Simulation summary

## clean ruthenium (0001) surface, reaction Ru(dmbd)(CO)3 → Ru(dmbd)(CO)3* (between the inhibitors; Ru(dmbd)(CO)3 = tricarbonyl(2,3-dimethylbutadiene)ruthenium) at a full inhibitor layer of (dimethylamino)trimethylsilane (bound by SiMe3(NMe2) → SiC5H14N* + ½ H2; 1.9 per nm²), 1.57 nm² cell, gas at 10 Pa
transition-state theory on rev-vdW-DF2//r2SCAN+rVV10 results
remark: not checked against measurements; from a constrained structure, not a true saddle; the inhibitors move aside, over an unknown barrier; the top may be a constrained point on the way into the layer; with estimated vibrations
base-10 logarithm of the per-site net rate in s⁻¹ at 150 °C, assuming no competing reactions: -15.7
base-10 logarithm of the per-site net rate in s⁻¹ at 250 °C, assuming no competing reactions: -13.2
base-10 logarithm of the per-site net rate in s⁻¹ at 350 °C, assuming no competing reactions: -11.4

## gaseous AgCl(SMe2)
PBE0-D3(BJ) results
coordination bond length Ag-Cl, central atom to ligand: 2.280 Å
coordination bond length Ag-S, central atom to ligand: 2.365 Å
intrinsic atomic orbital (IAO) charge of the central Ag atom: 0.47 e
net Bader charge on the Ag center: 0.41 e

## sulfur-decorated oxygen vacancy close to the a-Al2O3/bixbyite-In2O3(001) interface, 0.1 Å into the amorphous Al2O3 from interface 1
r2SCAN meta-GGA results
remark: one site in one model; a nearby site is lower; a lower state of another sort isn't counted; a lower structure may be missing; not checked against measurements
Eb(S) at constant q = +2 (vs. free S atom, Eb > 0 means bound): 1.14 eV
BE w.r.t. free S atom (EF at bixbyite In2O3 VB edge, positive = bound): 1.14 eV
binding energy relative to an isolated S atom with the Fermi level at midgap of bixbyite In2O3 (positive = bound): 1.14 eV
binding energy relative to an isolated S atom with the Fermi level at the conduction band minimum of bixbyite In2O3 (positive = bound): 2.41 eV

## Mo (space group Im-3m, cubic), under a constant hydrostatic tension of 2 GPa, in shear on (112) along [-1-11], other stresses relaxed, stress and strain counted from the hydrostatic state
DFT (PBEsol) results
true shear stress τ at γ = 1.4%: 1.93 GPa
true shear stress τ at γ = 3.5%: 4.75 GPa
true shear stress τ at γ = 7%: 9.00 GPa
true shear stress τ at γ = 10.5%: 12.7 GPa
true shear stress τ at γ = 14%: 15.1 GPa
true shear stress τ at γ = 17.5%: 16.0 GPa